First-principles data

Compound	Case	Functional	Remark	Result
amorphous In-Ga-Zn-O (In:Ga:Zn = 4:2:3)	In atom (bonded to 5 O; to 6 O without the defect; 2.74 Å from the defect) at an O vacancy (charge +2; the missing O was bonded to 3 In and 1 Ga; nearest metals In at 2.0 Å, In at 2.4 Å, In at 2.7 Å, Ga at 2.9 Å and In at 3.2 Å)	r²SCAN	such values missed their lab check, which had only other elements; a learned potential made the glass	¹¹⁵In quadrupolar coupling constant C_Q 354 MHz; asymmetry parameter of the nuclear quadrupole interaction 0.56
amorphous In-Ga-Zn-O (In:Ga:Zn = 3:1:1)	In atom (bonded to 6 O at 2.11 to 2.35 Å), defect-free, quenched sample 3	r2SCAN with semicore states	such values missed their lab check, which had only other elements; a learned potential made the glass	¹¹⁵In quadrupolar coupling constant C_Q 182 MHz
non-crystalline In$_{2}$O$_{3}$	In atom (bonded to 5 O at 2.08 to 2.21 Å) (the 3rd highest in coupling of 3 such), defect-free, quenched sample 1	HSE06 on r2SCAN geometries	such values missed their lab check, which had only other elements; a learned potential made the glass	¹¹⁵In quadrupolar coupling constant C_Q -200 MHz
amorphous InGaZnO4	In atom (bonded to 5 O at 2.10 to 2.18 Å), defect-free, quenched sample 4	r2SCAN with semicore states	such values missed their lab check, which had only other elements; a learned potential made the glass	¹¹⁵In quadrupolar coupling constant C_Q 118 MHz